Computed values

| Compound | Case | Method | Remark | Result |
|---|---|---|---|---|
| β-Si$_{3}$N$_{4}$(0001) (NH$_{2}$: 6.0 nm⁻², NH: 6.0 nm⁻²) | band of the N-H stretch of NH bonded to two Si (one mode per cell) at the reacting site after the step N-H* + Hf(OMe)4 → N-Hf(OMe)3* + MeOH, computational cell 1.5 nm² in area | r2SCAN+rVV10 | not checked against measurements; the product may have lower forms | infrared intensity (per cell, field normal to the surface) 2.5 km/mol |
| low-cristobalite SiO$_{2}$(101) (single-silanol coverage: 4.9 nm⁻²) | band of the bend of OH bonded to Si (mixed with the Si-O stretch of OH bonded to Si; motion of the slab's own bonds; the 3rd highest in wavenumber of 3 such; one mode per cell) at the reacting site after the step Hf-O-H* + ZnEt2 → Hf-O-ZnEt* + C2H6 (earlier: HfCl4 binds at O-H and loses Cl as HCl, then H2O replaces the grafted group's Cl with OH, releasing HCl (three times)), computational cell 1.6 nm² in area | PBEsol | not checked against measurements; another conformer than in r2SCAN+rVV10; the product may have lower forms; rough, from few k-points | infrared intensity (per cell, summed over both in-plane directions) 70 km/mol |
| Mo(110) (clean) | band of the symmetric Mo-C stretch of C bonded to Co, three Mo and O (mixed with the skeletal bend at C bonded to Co, three Mo and O; one mode per cell) at the reacting site after the step CoCp(CO)2 → Co(C5H5)(CO)* + CO*, computational cell 1.1 nm² in area | r2SCAN+rVV10 | not checked against measurements; the product may have lower forms | infrared intensity (per cell, field normal to the surface) 13 km/mol |
| hydroxylated α-Al2O3(0001), with 15.3 bridging OH per nm² | band of the antisymmetric Al-O stretch of O bonded to two Al and Hf (mixed with the skeletal bend at Hf bonded to Cl and three O; 3 modes per cell) at the reacting site after the step O-H* + (O)2HfCl2* → (O)3HfCl* + HCl (earlier: HfCl4 binds at O-H and loses Cl as HCl, then the grafted group loses Cl as HCl to another O-H), 1.4 nm² cell | PBEsol | not checked against measurements; the product may have lower forms; less sure, as it couples to atoms that were held | infrared intensity (per cell, field normal to the surface) 9.9 km/mol |
| Si(110) slab with H atoms on the remaining surface sites | band of the antisymmetric C-H stretch of CH3 bonded to Si (2 modes per cell) at the reacting site after the step SiH3CH3(g) → SiH2CH3* + H* (at two bonded surface atoms (bare Ge and bare Ge)), computational cell 1.3 nm² in area | rev-vdW-DF2 | not checked against measurements; the product may have lower forms | infrared intensity (per cell, field normal to the surface) 2.2 km/mol |
| Ru(0001) (clean) | band of the antisymmetric W-F stretch of F bonded to Ru and W (the lower in wavenumber of 2 such; one mode per cell) at the reacting site after the step WF6 → WF5* + F*, computational cell 1.0 nm² in area | r2SCAN+rVV10 | not checked against measurements; the product may have lower forms | infrared intensity (per cell, field normal to the surface) 0.1 km/mol |
| amorphous InGaZnO$_{4}$ surface with 6.9 OH groups per nm² | band of the bend of OH bonded to Ga (the higher in wavenumber of 2 such; one mode per cell) at the reacting site after the step O-H* + O-AlMe2* → (O)2AlMe* + CH4 (earlier: AlMe3 monomer binds at O-H and loses Me as CH4), computational cell 1.2 nm² in area | PBEsol | not checked against measurements; one small patch, and a learned potential made the glass; another conformer than in r2SCAN+rVV10; the product may have lower forms | infrared intensity (per cell, field normal to the surface) 21 km/mol |
| OH-covered monoclinic HfO$_{2}$(-111) (2.3 terminal OH nm⁻², 2.3 bridging OH nm⁻²) | band of the C-H stretch of CH2 bonded to C and Ga (mixed with the C-H stretch of CH3 bonded to C; the higher in wavenumber of 2 such; one mode per cell) at the reacting site after the step O-H* + GaEt3 → O-GaEt2* + C2H6, computational cell 1.3 nm² in area | r2SCAN+rVV10 | not checked against measurements; the product may have lower forms | infrared intensity (per cell, field normal to the surface) 0.0 km/mol |
| saturated AlN(10-10) with one Al–NH$_{2}$ bond per topmost Al and one N–H bond per topmost N | band of the rock of CH3 bonded to N (mixed with the rock of CH3 bonded to C; the higher in wavenumber of 2 such; 3 modes per cell) at the reacting site after the step N-H* + Hf(NEtMe)4 → N-Hf(NEtMe)3* + HNEtMe, computational cell 0.9 nm² in area | rev-vdW-DF2 | not checked against measurements; the product may have lower forms | infrared intensity (per cell, field normal to the surface) 4.4 km/mol |
| 4H-SiC(0001) with one Si–OH bond at every outermost Si atom | band of the torsion of OH bonded to Si (mixed with the motion of the slab's own bonds; 2 modes per cell) at the reacting site before the step O-H* + MoO2Cl2 → O-MoO2Cl* + HCl, computational cell 1.0 nm² in area | r2SCAN+rVV10 | not checked against measurements; an idealized termination; less sure, as it couples to atoms that were held | infrared intensity (per cell, field normal to the surface) 0.0 km/mol |